crystal & symmetry & system & functional & remark & result \\
\hline
gallium antimonide & F$\bar{4}$3m & in tension along [210], other stresses relaxed & r2SCAN & - & volumetric strain at a tensile strain of 15% 7.3 %; volumetric strain at a tensile strain of 17.5% 8.1 %; volumetric strain at a tensile strain of 20% 8.7 %; volumetric strain at a tensile strain of 22.5% 8.2 %; volumetric strain at a tensile strain of 25% 7.4 %; volumetric strain at a tensile strain of 27.5% 5.3 % \\
single iridium adatom at an A-type step, with its square microfacet, on Au(111) & - & - & transition-state theory on PBEsol with r2SCAN+rVV10's prefactor & the same calculation in r2SCAN+rVV10 missed its lab check on barriers; the adatom is metastable, as it's lower once it enters or rearranges the surface; the prefactor is assumed, and may be tenfold off; only a scale, as the barrier is under 3 kT & exchange rate per path for step descent at 25 °C 2.9e+12 s⁻¹; exchange rate per path for step descent at 100 °C 2.9e+12 s⁻¹; exchange rate per path for step descent at 250 °C 3e+12 s⁻¹; exchange rate per path for step descent at 400 °C 3e+12 s⁻¹ \\